First-principles data

r2SCAN+D4 gives the (0001) facet of tricopper silicide (P63/mmc) (10.2 Å thick layer) a work function φ of 4.94 eV.
revTPSS predicts that Li_i^0 in Mg2Ga3AlO8 (C2/m) (28-site supercell, all Δμ = 0 relative to the elemental phases) (remark: doubtful: it includes the strain energy of another functional's geometry) has a ΔEf of 2.39 eV.
HSEsol gives ThSi2-type YSi2 (I41/amd) a density of states within about 0.4 eV of the Fermi energy of 0.330 states/eV per atom.
r2SCAN+D3(BJ) predicts that I_Se (site 2 of 4) in silicon diselenide (P21/c) (site fraction 1/16) has a unit-cell parameter a of 6.528 Å, a cell parameter along the b axis of 16.68 Å, a c lattice constant of 6.221 Å, an average of the 2 shortest interatomic distances from the doping site of 2.708 Å and a change in cell volume per atom of 2.992 %.